DFT results

Al_Ru substitutional defect in amorphous Ru50Zr50, mean value over the sites sampled by PBEsol on r2SCAN geometries (remark: not checked against measurements; a learned potential made the glass; some hops differ from the host atom's; sites were chosen for an easy hop of the host's atom) -> defect-pair binding energy with a neighbouring V_Ru (positive: attractive, negative: repulsive) -0.23 eV